Computed values

formula	system	method	remark	result
CH3CH2CH2CH2(a) → CH3CH2CH2CH(a) + H(a) on CoSi(100)-Co/Si	-	r2SCAN+rVV10//rev-vdW-DF2	not checked against measurements; the slab's lower magnetic state isn't used	reaction energy E_rxn, non-interacting separate adsorbates 0.42 eV
W (110), bare	reaction AlMe3 → AlMe2* + Me* (AlMe3 = trimethylaluminium) at a full inhibitor layer of butanethiol (bound by BuSH → C4H9* + S* + ½ H2; 2.7 per nm²), less one molecule per cell,, 1.48 nm² periodic slab model	r2SCAN+rVV10	not checked against measurements	reaction energy before product desorption, relative to the separated reactants -2.28 eV